DFT results

Within RPBE//rev-vdW-DF2, the reaction Rh(cod)* + O* → Rh(cyclo[CCH2CH2CHCHCH2CH2CH])* + OH* on Rh(211) (cod: 1,5-cyclooctadiene) (remark: this method puts whole depositions too far uphill) is found to have an energy change of the surface reaction, each species adsorbed on its own of -0.29 eV. the aqueous reaction with reactants CH3C(O)OOH and SiH(GeH3)3 and products CH3COOH and SiH(GeH3)2(OGeH3) (undissociated molecules at 1 mol/L in pure water, no explicit solvent) was studied in ωB97M-V/SMD//B3LYP-D4 (remark: checked against only a few measurements), where its ΔG of reaction (25 °C) equals -411.5 kJ/mol and its electronic energy change of the reaction equals -416.3 kJ/mol. A Ga atom (with a share of the trapped electrons; neighbours O at 1.88, 1.93 and 1.94 Å; nearest metal Zn at 2.40 Å; 1.53 Å from the defect) at an O vacancy holding one H (charge -1; as H on metal; the missing O was bonded to 2 In and 1 Zn; nearest metals Zn at 1.4 Å, Ga at 1.5 Å, In at 2.4 Å, Zn at 2.9 Å and Zn at 3.5 Å) in a-InGaZnO4 (cooling rate 3 K/ps) was studied in LAK on r2SCAN geometries (remark: such values missed their lab check; a learned potential made the glass; metals trap two of the electrons, and in HSE06 such forms are almost never as stable as charge +1), where its ⁷¹Ga quadrupole coupling C_Q (eQV_zz/h) equals -31.9 MHz and its quadrupole asymmetry parameter η equals 0.43. One HF molecule in methylated silica glass (SiCOH) with three Si atoms for every two methyl groups (simulation cell Si27C18O45H54) (at one cell's bottleneck, centred 2.19 Å from the nearest atom of the undisturbed glass, closest contact H to H 1.87 Å) was studied in r2SCAN+rVV10 (remark: the glass is a bond-switching model; a lower path may be missing), where its hop distance over the barrier equals 1.7 Å, its maximum host-atom displacement between the endpoints of the migration step equals 0.3 Å, its activation energy for that single hop out of the shallower well (coarser computational settings) equals 0.02 eV and its Em of that single hop from its lower-energy site (coarser settings) equals 0.16 eV.